Ni5Mo (#189)
functional: LAK
remark: doubtful: it includes the strain energy of another functional's geometry
E_f: 0.14 eV per atom

AgYO2 (#194)
functional: PBEsol
average volume per atom: 16.1 Å3/atom

CoIrScGe (#216), at 15 GPa
functional: PBEsol
average volume per atom: 13.1 Å3/atom

Ag3Li2KO6 (#12)
functional: PBEsol
average volume per atom: 13.2 Å3/atom